DFT results

| Crystal | System | Functional | Remark | Result |
|---|---|---|---|---|
| bare Cu(111) | reaction TiI4 → TiI3* + I* at a full inhibitor layer of aniline (bound by aniline → C6H6N* + ½ H2; 5.4 per nm²), 1.48 nm² cell | rev-vdW-DF2//r²SCAN+rVV10 | not checked against measurements; from a constrained structure, not a true saddle; its electronic state is in doubt | transition-state energy referenced to the reactants at infinite separation 3.76 eV; reaction barrier from the adsorbed state 4.21 eV; increase in TS energy caused by the inhibitor, relative to the uninhibited surface, each at its best site 5.84 eV |
| amorphous HfO2 with 6.7 OH per nm² | reaction [C6H5FN]* + HfCl4 → Cl* + [C6H5FN]HfCl3 at a full inhibitor layer of FC6H4NH2 (bound by FC6H4NH2 + OH* → C6H5NF* + H2O; 3.3 per nm²), 1.19 nm² cell, gas at 10 Pa | transition-state theory on optB88-vdW//r²SCAN+rVV10 | not checked against measurements; from a constrained structure, not a true saddle; in the adsorbed product the ligand only bridges to the surface; one patch of a glass that a learned potential made; the constraint may raise the top; with estimated vibrations | common logarithm of the net per-site reaction rate in s⁻¹ at 150 °C, competition from other reactions ignored 0.9; common logarithm of the net per-site reaction rate in s⁻¹ at 250 °C, competition from other reactions ignored 0.5; common logarithm of the net per-site reaction rate in s⁻¹ at 350 °C, competition from other reactions ignored 0.2 |
| W(110), with half a layer of O in threefold hollows (2×1) | reaction [C4H9S]* + MoCl5 → Cl* + [C4H9S]MoCl4* at a full inhibitor layer of butanethiol (bound by BuSH → C4H9S* + ½ H2; 5.3 per nm²), less one molecule per cell,, 1.70 nm² cell | r²SCAN+rVV10 | not checked against measurements; the reference layer relaxed to a lower form; the top may be a constrained point on the way into the layer | transition-state energy referenced to the reactants at infinite separation -1.52 eV |
| clean ruthenium (0001) surface | reaction Ru-[C4H10Si]* + HfCl4 → Ru-HfCl3* + [C4H10Si]Cl at a full inhibitor layer of butylsilane (bound by SiH3(nBu) → SiC4H10* + H2; 6.3 per nm²), surface cell area 1.57 nm², p = 10 Pa | transition-state theory on r²SCAN+rVV10 | not checked against measurements; from a constrained structure, not a true saddle; the reference layer relaxed to a lower form; with estimated vibrations | log10(A / s⁻¹) for the reaction from the adsorbed state at 250 °C 12.0; log10 of the first-order rate constant for reaction of the adsorbed species, in s⁻¹, at 250 °C -36.6 |
| amorphous SiO2 with 4.1 OH per nm² | SiH2I2 adsorbed on a full inhibitor layer of (dimethylamino)trimethylsilane (bound by SiMe3(NMe2) + H* → SiC3H9* + C2H7N; 2.8 per nm²), 1.45 nm² cell | transition-state theory on optB88-vdW//r²SCAN+rVV10 | not checked against measurements; one patch of a glass that a learned potential made; the slab has a lower form; with estimated vibrations | base-10 logarithm of the rate constant for desorption of the intact molecule in s⁻¹ at 250 °C 12.7 |
| clean (100)-oriented TiN surface | reaction MoCl5 → MoCl4* + Cl* at a full inhibitor layer of octylphosphonic acid (bound by OctPO3H2 → PC8H18O3* + ½ H2; 5.0 per nm²), surface cell area 1.78 nm², p = 10 Pa | transition-state theory on optB88-vdW//r²SCAN+rVV10 | not checked against measurements; a product has no bond to the surface, and might desorb; an unconfirmed saddle; the adsorbed precursor is ionized, so this holds only at about one per cell; the product can fall back, so it assumes a further step that takes 1 s; with estimated vibrations | common logarithm of the net per-site reaction rate in s⁻¹ at 250 °C, competition from other reactions ignored -3.7; common logarithm of the net per-site reaction rate in s⁻¹ at 400 °C, competition from other reactions ignored -3.5; common logarithm of the net per-site reaction rate in s⁻¹ at 550 °C, competition from other reactions ignored -5.0 |